gas-phase dissociation IrCp(vtms)⁺ → Ir(vtms)⁺ (rearranged) + Cp, vtms: vinyltrimethylsilane
functional: ωB97M-V//ωB97X-D3(BJ)
remark: not checked against measurements
D(0 K): 4.00 eV

gas-phase dissociation Sc(NMe2)2(OH)⁻ → Sc(NMe2)2⁻ + OH
functional: ωB97M-V//ωB97X-D3(BJ)
remark: not checked against measurements
D(0 K): 5.11 eV

gas-phase dissociation MgCp(OSiMe3)⁻ → MgCp⁻ + OSiMe3
functional: ωB97M-V//ωB97X-D3(BJ)
remark: not checked against measurements
D(0 K): 4.09 eV

gas-phase dissociation Hf(NMe2)3(O2CH)⁺ → Hf(NMe2)2(O2CH) + NMe2⁺ (rearranged)
functional: ωB97M-V//ωB97X-D3(BJ)
remark: not checked against measurements
D(0 K): 3.01 eV

gas-phase dissociation Hf(OMe)4(py)⁺ → Hf(OMe)3(py)⁺ + OCH3, py: pyridine
functional: ωB97M-V//ωB97X-D3(BJ)
remark: not checked against measurements
D(0 K): 0.93 eV

gas-phase dissociation TaCl4(hfac)⁻ → TaCl4 + hfac⁻, hfac: hexafluoroacetylacetonato
functional: ωB97M-V//ωB97X-D3(BJ)
remark: not checked against measurements
D(0 K): 3.48 eV

gas-phase dissociation ZrCl2(NMe2)2⁺ → ZrCl2(NMe2) + NMe2⁺ (rearranged)
functional: ωB97M-V//ωB97X-D3(BJ)
remark: not checked against measurements
D(0 K): 1.68 eV